Calculations on LaAsS4 (space group I41/a) with TASK yield a calculated direct band gap of 1.334 eV.
With PET-OMat-S (machine-learned potential), we obtain for Ti3TaMn4 (space group C2/m) a bulk modulus K of 179 GPa.
Calculations on Cd2HgSnTe4 (space group P1) with r2SCAN yield a m_e* of 0.17 m₀.
With MACE-MPA-0 (machine-learned potential), we obtain for In2Ga2GeO8 (space group C2/m) an E_form of -1.8 eV atom⁻¹.
Calculations on Pt5Ni (space group P4/mmm) (↑↓↑↓ spin stacking of (110) planes) with HISS yield a DOS within ~0.4 eV of E_F of 0.624 states/eV per atom and a largest atomic spin magnetic moment of 1.431 μ_B.
Calculations on HfZrNbN2 (space group R3m) with PBEsol+DMFT yield a long-time d-shell moment in the paramagnet (maximum over sites) of 0.069 μ_B, a largest unscreened (instantaneous) d-shell local moment of 1.681 μ_B and a m*/m_band of 1.048.
Calculations on SrLaRu2Ge2 (space group P4mm) (shear strain of +4.5% between the [100] and [001] directions) with HSE06 yield a calculated E_g of 0.0 eV.
Calculations on Ir2CuAl4 (space group R-3m) (+1.5% (0001) biaxial strain, out-of-plane dimension fixed) with rMS-RPBEl yield a DOS within ~0.2 eV of E_F of 0.254 states/eV per atom.